Q: What does r2SCAN+SOC give for SnCrSrCdO₆ (F4̄3m, No. 216)?
A: The calculated E_g is 0.0 eV.

Q: What does PBEsol+SOC give for VMoTe₄ (P3̄m1, No. 164)?
A: The calculated E_g is 0.0 eV.

Q: What does r2SCAN+D3(BJ) give for Pt₂ZrSe₆ (C2/m, No. 12) (-1.2% biaxial strain in the (001) plane)?
A: The calculated E_g is 0.7 eV.

Q: What does HSE06 give for GaAlNBi (Pmn21)?
A: The calculated E_g is 0.0 eV.